Computed values

1. Mo at the Σ3 (111)[1-10] symmetric tilt grain boundary in bcc W, substituting on the most compressed W site, one solute atom per 0.70 nm²: DFT (r2SCAN) (remark: this method missed its lab check) segregation energy from substitutional solution in bulk tungsten (negative when the solute is bound) -0.06 eV
2. Mg segregated to the coincidence interface between W(001) and TiN(001), substituting on the most open W site, one solute atom per 0.80 nm², matched at 8:9 surface cells, rotated by 45°, TiN strained by -0.2% and -0.2%: DFT (r2SCAN) (remark: not checked against measurements; an idealized interface, with no sites tried inside the TiN) segregation energy from substitutional solution in bulk tungsten (negative when the solute is bound) 0.04 eV